formula & space group & method & crystallographic density Dx [g/cc] & experiment \\
\hline
orthorhombic Al4SiC4 & Pmmn & LDA & 3.11 & Al4SiC4 (hexagonal, P63mc): density 3.03 g/cm³ \\